Computed values

When HNCO adsorbed on α-cristobalite SiO2(101) with 4.9 single silanols per nm² (coverage 0.61 per nm², reacted: CH2NO2 (with OH from the surface, on Si)) is calculated with r²SCAN+rVV10 (remark: this method missed its lab check; other products may be lower), the reactive adsorption energy from the gas (negative if exothermic) is -0.64 eV.